First-principles data

Q: What does r2SCAN+rVV10 give for substitutional antimony on the lead site (Sb(Pb)) in Pb2GeBr6 (space group P-31m, trigonal) (1 in 6) (remark: doubtful: the cell's symmetry or starting geometry may have kept it from a lower structure)?
A: The average distance from the dopant site to its 6 nearest neighbors is 2.969 Å.

Q: What does r²SCAN give for substitutional zirconium on the magnesium site (Zr(Mg)) in magnesium peroxide (space group Pa-3, cubic) (1 in 8)?
A: The average distance from the dopant site to its 6 nearest neighbors is 2.163 Å and the ΔV_atom/V_atom is 4.010 %.